First-principles data

| compound | symmetry | case | functional | result |
|---|---|---|---|---|
| CuAl4 | I4/mmm | - | DFT-PBEsol | c-axis resistivity–mean free path product 8.196 10⁻¹⁶ Ω m² |
| LaCu2Ge2 | I4/mmm | - | DFT-PBEsol | c-axis resistivity–mean free path product 12.58 10⁻¹⁶ Ω m² |
| ruthenium(IV) oxide (RuO2) | P4_2/mnm | at a pressure of 3 GPa | DFT-PBE | c-axis resistivity–mean free path product 11.56 10⁻¹⁶ Ω m² |
| PtNi3GeSi | P3m1 | - | DFT-PBEsol | c-axis resistivity–mean free path product 13.34 10⁻¹⁶ Ω m² |
| WTaGe2Si2 | P4/mmm | - | DFT-PBEsol | c-axis resistivity–mean free path product 43.56 10⁻¹⁶ Ω m²; Hill-averaged shear modulus GH 156.0 GPa; Young's modulus E in the Hill approximation 369.8 GPa; elastic constant C11 326.2 GPa; elastic constant C12 144.0 GPa; elastic constant C13 99.99 GPa |
| LaAuAl3 | I4mm | at the lattice parameters of LaCuAl3 | DFT-PBE | c-axis resistivity–mean free path product 22.88 10⁻¹⁶ Ω m² |
| Cu2TlSe2 | I4/mmm | - | DFT-PBEsol | c-axis resistivity–mean free path product 45.05 10⁻¹⁶ Ω m² |
| ZrVWC2 | R3m | - | DFT-PBEsol | c-axis resistivity–mean free path product 15.11 10⁻¹⁶ Ω m² |
| CuNiSn | I4/mmm | at the lattice parameters of CuAuSn | DFT-PBE | c-axis resistivity–mean free path product 9.535 10⁻¹⁶ Ω m² |
| dizirconium silicide (Zr2Si) | I4/mcm | at the lattice parameters of Ta2Si | DFT-PBEsol | c-axis resistivity–mean free path product 12.00 10⁻¹⁶ Ω m² |
| Hf2TiN3 | I4/mmm | - | DFT-PBEsol | c-axis resistivity–mean free path product 17.48 10⁻¹⁶ Ω m² |
| Hf2NbCN2 | I4mm | at the lattice parameters of Hf2ZrCN2 | DFT-PBEsol | c-axis resistivity–mean free path product 23.74 10⁻¹⁶ Ω m² |